Formula & Case & Method & Remark & Mean ΔE$_{rxn}$ from zero up to this coverage [eV] & Average ΔE of reaction over the coverage range from 3.3 per nm² to the present coverage [eV] \\
\hline
Si$_{0.5}$Ge$_{0.5}$(100)-(2×1) with one H per dimer atom, at an adsorbed HCl amount of 4.9 nm⁻² & reaction HCl(g) → HCl(surface, split or whole), 1.23 nm² cell & rev-vdW-DF2//r2SCAN+rVV10 & r2SCAN+rVV10 missed its lab check on metals; a rebuilt layer, which a real surface needn't reach; one random arrangement of the alloy & -0.74 & -0.70 \\